r2SCAN meta-GGA predicts that PrNi₉In₂ (space group P4/mbm) has a nearest neighbours (Ni–Ni) of 2.37 Å, a nearest neighbours (Ni–In) of 2.64 Å and a nearest neighbours (Pr–Ni) of 3.04 Å.
r2SCAN+rVV10 gives Mg(H₂SO₄)₂(HSO₄)₂ (space group P2₁/c) a nearest neighbours (H–O) of 1.00 Å, a nearest neighbours (S–O) of 1.44 Å and a nearest neighbours (Mg–O) of 2.02 Å.
r2SCAN meta-GGA predicts that SrCdGa₃ (space group I4̄m2) has a nearest neighbours (Ga–Ga) of 2.51 Å, a nearest neighbours (Cd–Ga) of 2.71 Å and a nearest neighbours (Sr–Ga) of 3.38 Å.
r2SCAN meta-GGA gives Li2MgNpS4 (space group P2/m) a nearest neighbours (Mg–S) of 2.63 Å, a nearest neighbours (Np–S) of 2.64 Å and a nearest neighbours (Li–S) of 2.65 Å.
r2SCAN+U predicts that Mn₃Cr(PO₄)₄ (space group Pm) has a nearest neighbours (P–O) of 1.50 Å, a nearest neighbours (Mn–O) of 1.84 Å and a nearest neighbours (Cr–O) of 1.92 Å.
r2SCAN meta-GGA gives Fe3Ir2Pd (space group P4/mmm) a nearest neighbours (Fe–Ir) of 2.57 Å and a nearest neighbours (Fe–Pd) of 2.68 Å.
r2SCAN meta-GGA predicts that Li₂ScIrO₆ (space group P2₁/c) has a nearest neighbours (Ir–O) of 1.88 Å, a nearest neighbours (Li–O) of 1.98 Å and a nearest neighbours (Sc–O) of 2.07 Å.
r2SCAN+rVV10 gives C₂₂H₁₆F₆N₄O₈S₂U (space group P1̄) a nearest neighbours (H–C) of 1.08 Å, a nearest neighbours (C–F) of 1.34 Å, a nearest neighbours (N–C) of 1.34 Å, a nearest neighbours (O–S) of 1.44 Å and a nearest neighbours (U–O) of 1.77 Å.
r2SCAN+U predicts that Li₄FeIrO₆ (space group C2) has a nearest neighbours (Ir–O) of 1.94 Å, a nearest neighbours (Fe–O) of 2.01 Å and a nearest neighbours (Li–O) of 2.04 Å.
r2SCAN meta-GGA predicts that K₃PdO₂ (space group Pnnm) has a nearest neighbours (Pd–O) of 1.95 Å and a nearest neighbours (K–O) of 2.59 Å.
r2SCAN meta-GGA predicts that CoNi₂Cu₂ (space group P3̄m1) has a nearest neighbours (Co–Ni) of 2.46 Å and a nearest neighbours (Cu–Cu) of 2.48 Å.
r2SCAN meta-GGA gives ScRuPtGa (space group F4̄3m) a nearest neighbours (Ru–Ga) of 2.70 Å, a nearest neighbours (Sc–Pt) of 2.70 Å and a nearest neighbours (Sc–Ru) of 2.70 Å.